Compound  Symmetry  Case  Method  Remark  Result
InAs  F-43m  under a constant hydrostatic pressure of 4 GPa, in tension along [100], other stresses relaxed, stress and strain counted from the hydrostatic state  PBEsol  past the first instability in r2SCAN  σ_true at 22.5% tensile strain 13.0 GPa; σ_true at 25% tensile strain 13.7 GPa; σ_true at 27.5% tensile strain 14.2 GPa; σ_true at 30% tensile strain 13.8 GPa
tungsten monocarbide  P-6m2  WC prototype, tensile loading in the [2-1-10] direction at fixed hydrostatic pressure P = 4 GPa, other stresses relaxed, stress and strain referenced to equilibrium at P  PBEsol  -  σ_true at 26.2% tensile strain 66.2 GPa; σ_true at 27.5% tensile strain 64.6 GPa